Computed values

1. C8ErMo15 (P1, #1): r2SCAN meta-GGA mass density 9.25 g/cm^3, decomposition energy (negative if stable) 42 meV/atom, DOS at the Fermi level 0.50 per eV per atom